First-principles data

1. 2H-MoS2 (#194), interstitial cobalt (Co_i): r²SCAN+rVV10 with HSE06 band edges (remark: a lower state may be missing; less sure for a partly filled d or f shell) E(0/+1) - E_VBM 0.61 eV, E_CBM - E(0/+1) 0.87 eV, E(-1/0) - E_VBM 0.87 eV, E_CBM - E(-1/0) 0.61 eV